LiSr5Ag5Mn(AsO4)6 (space group P1); r2SCAN meta-GGA; atomic volume: 14.5 Å3/atom